Calculated properties

Task: estimate the r2SCAN+U result for a disordered solid solution of Ca₀.₆₂₅Sr₀.₃₇₅V₃O₇ in Pnma.
Answer: average magnitude of the local V spin moment (atomic spheres) 0.70 Bohr magnetons